First-principles data

We ran transition-state theory on PBEsol with r2SCAN+rVV10's prefactor on a lone Zn adatom at an A-type step edge on the Zn(0001) surface (remark: the same calculation in r2SCAN+rVV10 missed its lab check on barriers; the prefactor is assumed, and may be tenfold off) and found that its push-out rate per path for descending the step at 25 °C is 2.9e+10 s⁻¹.
We ran transition-state theory on RPBE on a single Pd adatom at an A step (with a square microfacet) of Co(0001) (remark: the same calculation in r2SCAN+rVV10 missed its lab check on barriers; the prefactor is assumed, and may be tenfold off) and found that its push-out rate per path for descending the step at 25 °C is 120000 s⁻¹, its push-out rate per path for descending the step at 100 °C is 3.2e+06 s⁻¹, its push-out rate per path for descending the step at 250 °C is 1.4e+08 s⁻¹ and its push-out rate per path for descending the step at 400 °C is 1.1e+09 s⁻¹.